First-principles data

tin zinc selenide (Sn₃ZnSe₄) (Amm2, orthorhombic) | DFT (PBEsol) (remark: without LO-TO splitting) | highest optical phonon frequency at Γ: 173 cm-1
HS₂Sb (C2/m, monoclinic), (010) in-plane biaxial strain of +1.6% | HSE06+D3(BJ) | computed Eg: 1.9 eV
potassium scandium sulfide (KScS₂) (P-3m1, trigonal) | HISS | C13: 21.57 GPa | C33: 113.4 GPa | C44: 25.00 GPa | isotropic Poisson ratio (VRH): 0.248 | longitudinal wave speed cL in a polycrystal: 6.045 km s⁻¹ | vt (polycrystal): 3.499 km s⁻¹
strontium iridium germanide (SrIrGe₂) (R-3m, rhombohedral) | OFR2 | atomic volume: 21 A^3/atom
lithium calcium silver fluoride (LiCa₂AgF₆) (R3, rhombohedral) | PBEsol0+SOC | computed Eg: 5.8 eV
InSbSeTe₂ (C2/m, monoclinic) | PET-MAD-S 1.6+D3(BJ) (machine-learned potential) | Hill-averaged shear modulus GH: 15.80 GPa | VRH-averaged elastic modulus E: 40.63 GPa | isotropic Poisson ratio (VRH): 0.286
tin bismuth telluride (Sn₂Bi₂Te₅) (P-3m1, trigonal) | DFT-LDA | lowest ω_opt(Γ) (< 0 if imaginary): 27.93 cm-1
intermetallic MoPt₂ (Immm, orthorhombic), uniaxially strained by -2% along [010] | DFT (PBEsol) | lowest ω_opt(Γ) (< 0 if imaginary): 115.9 cm-1
Rh3Cd (P63/mmc) | DFT (PBEsol) | bulk modulus B: 215 GPa
intermetallic Nb₂Mo₄IrAl (Pm, monoclinic) | DFT (PBEsol) | density of states within about 0.2 eV of the Fermi energy: 1.142 states/eV per atom | Hill-averaged shear modulus GH: 96.57 GPa | VRH-averaged elastic modulus E: 256.1 GPa | isotropic Poisson ratio (VRH): 0.326 | longitudinal wave speed cL in a polycrystal: 5.964 km s⁻¹ | vt (polycrystal): 3.031 km s⁻¹
Mg₄SeTe₃ (R3m, rhombohedral) | DFT (PBEsol) | ΔEf: -0.9 eV/atom
intermetallic ZrCoZn (Cmcm, orthorhombic), uniaxially strained by +1.6% along [001] | hybrid DFT (HSE06) | atomic volume: 15 A^3/atom